Simulation summary

compound & space group & case & theory & result & expt. \\
\hline
MgBe15Ge16P32 & P-4 & - & HSE06 & enthalpy of formation -0.34 eV/atom & - \\
Ti5Rh6Ge & P2/m & (001) surface & r2SCAN & surface energy 1.67 J m⁻² & - \\
Pb2SiO6 & Ibam & - & r2SCAN & theoretical density 5.94 g/cm³; crystal binding energy relative to isolated atoms 4.46 eV/atom & - \\
Sc2Ge2O7 & Fd-3m & - & HSE06 & net magnetization 0.00 μB per atom & - \\
SrNi2As2O8 & R-3 & - & r²SCAN+U & shear modulus G 46 GPa; E 113 GPa & - \\
(311)-oriented cubic Laves phase Fe2Hf surface & - & - & r2SCAN & r2SCAN molecular adsorption energy of H2O -1.07 eV & - \\
Cs2PdBr6O18 & R-3 & - & HSE06 & theoretical minimum direct band gap 3.48 eV & - \\
IrSi64 & R-3m & interstitial Cl & r2SCAN & volume occupied by a single inserted Cl atom 21.1 Å^3; net spin moment change of the simulation cell after inserting one chlorine atom 0.00 Bohr magnetons & - \\
Bi2GeTe4 & R-3m & - & r²SCAN+D4 & theoretical density 7.24 g/cm³; energy relative to competing phases 27 meV atom⁻¹ & density 7.54 g/cm³ (hexagonal) \\
Hf2N (dihafnium nitride) & Pnnm & no spin & r²SCAN+rVV10 & theoretical energy band gap 0.00 eV & - \\
Zn2Ni5Sb & Cmmm & - & r2SCAN & net magnetization 0.00 μB per atom & - \\
BaGeTeO6 & P-6c2 & - & HSE06 & theoretical minimum direct band gap 5.30 eV & - \\